DFT results

HSE predicts that Ba2PbS3 (P-3m1, No. 164) (P3m1 configuration, 17% heteroatomic pairs) has an atomic volume of 30.6 Å^3/atom.